DFT results

## Ba2SrRuO6 in I4/m, -1.5% biaxial strain in the (001) plane
vdW-DF2 results
remark: not the ground state
calculated band gap E_g: 0.00 eV

## NaAg2ScCl6 in R-3, +2% uniaxial strain along [1-100]
hybrid DFT (HSE06) results
remark: doubtful: the cell may not be fully relaxed
calculated minimum direct band gap: 4.755 eV
strain energy: 0.691 meV atom⁻¹